Calculated properties

At the PBEsol level, NiAu3 [P6_3/mmc] shows a density of states within about 0.2 eV of the Fermi energy of 0.602 states/eV per atom and a relative energy E_rel (reference: P4/mmm structure) of 45.94 meV/atom. At the r²SCAN level, Ti2MnRu [Fm-3m] (remark: doubtful) shows a density of states within about 0.2 eV of the Fermi energy of 0.643 states/eV per atom, a ⟨v_F⟩ of 4.059 10⁵ m/s, a DOS spin polarization near E_F of -68.95 % and a highest spin magnetic moment among all atomic sites of 1.826 Bohr magnetons. According to r²SCAN, B20 NiSi (ε_biax = -1% in the (001) plane) has a density of states within about 0.2 eV of the Fermi energy of 0.303 states/eV per atom, a strain energy E_s of 1.256 meV/atom and a half-trace of the in-plane stress tensor (compression negative) of -1.571 GPa. At the vdW-DF-cx level, In2B3AsBi4 [R3m] shows a density of states within about 0.2 eV of the Fermi energy of 0.373 states/eV per atom. According to r²SCAN+D3(BJ), Ta2W3C5 [Amm2] has a density of states within about 0.2 eV of the Fermi energy of 0.494 states/eV per atom. At the SOGGA level, NbTa2Mo3 [Cmm2] shows a density of states within about 0.2 eV of the Fermi energy of 0.702 states/eV per atom. According to r²SCAN+SOC, MoTiSiGe3 [C2] (ε_biax = -2.25% in the (010) plane) has a density of states within about 0.2 eV of the Fermi energy of 0.290 states/eV per atom, a strain energy E_s of 16.89 meV/atom and a half-trace of the in-plane stress tensor (compression negative) of -8.722 GPa. At the SCAN+rVV10 level, Nb3MoSi2Ge2 [Pmm2] shows a density of states within about 0.2 eV of the Fermi energy of 0.459 states/eV per atom. According to r²SCAN, CeIrSi3 [I4mm] (using the LuIrSi3 cell parameters) has a density of states within about 0.2 eV of the Fermi energy of 0.820 states/eV per atom. At the PBEsol level, YCoNiB2 [I-4m2] shows a density of states within about 0.2 eV of the Fermi energy of 0.475 states/eV per atom, a G_VRH of 114.0 GPa, an E_VRH of 273.4 GPa, an elastic constant C11 of 338.4 GPa, an elastic constant C12 of 123.1 GPa and an elastic constant C13 of 94.18 GPa. According to MS-B86bl, LuO2 [P-1] (using the YO2 cell parameters) has a density of states within about 0.2 eV of the Fermi energy of 0.451 states/eV per atom. At the HSE06 level, MoC [Cmcm] (at 4 GPa) shows a density of states within about 0.2 eV of the Fermi energy of 0.374 states/eV per atom and a ⟨v_F⟩ of 7.399 10⁵ m/s. At the r²SCAN level, FeCuN [P4/nmm] shows a density of states within about 0.2 eV of the Fermi energy of 0.442 states/eV per atom, a DOS spin polarization near E_F of -3.25 % and a highest spin magnetic moment among all atomic sites of 3.195 Bohr magnetons. According to BEEF-vdW, Nb4C3 [R3m] has a density of states within about 0.2 eV of the Fermi energy of 0.446 states/eV per atom. At the r²SCAN level, Au2SbCuIn2 [P-4m2] shows a density of states within about 0.2 eV of the Fermi energy of 0.306 states/eV per atom. At the MS2 level, MoTi2Al [Fm-3m] (using the MoMn2Al cell parameters) shows a density of states within about 0.2 eV of the Fermi energy of 0.652 states/eV per atom and a ⟨v_F⟩ of 3.397 10⁵ m/s.